compound, symmetry, theory, lightness in the CIE L*a*b* color space, CIE a*, yellowness (b*), CIELAB chroma
Y₆Pt₂Sn, "Immm, orthorhombic", r2SCAN, 76, 1, 6, 6